Fe3Pt2PdNi6 (space group Pmm2)
functional: EAM (force field)
remark: without LO-TO splitting
highest Γ-point phonon frequency: 291 1/cm

Cd2SnPbAs2Sb2 (space group P1)
functional: PBEsol
electronic DOS in a window of about ±0.2 eV centered on the Fermi energy: 0.062 states/eV per atom

PbGe3O8 (space group C2/m), with the lattice vectors of SnGe3O8
functional: PBEsol
electron effective mass: 0.19 m_0

InO (space group Immm)
functional: HSE06
ΘD (elastic): 280.2 K

Pd4AuAgSn4 (space group Pm)
functional: MACE-MPA-0 (machine-learned potential)
average volume per atom: 20.1 A^3/atom

Mg6Si2NF (space group Fm-3m), -0.8% (111) biaxial strain
functional: r2SCAN
energy relative to the unstrained structure: 0.974 meV atom⁻¹
avg. in-plane stress (+ = tension): -1.315 GPa

Ga3Al3As2Sb4 (space group P3m1)
functional: optPBE-vdW
average volume per atom: 28.4 A^3/atom

La2ScInO6 (space group P21/c), at 3 GPa
functional: HSE06
electron effective mass: 0.56 m_0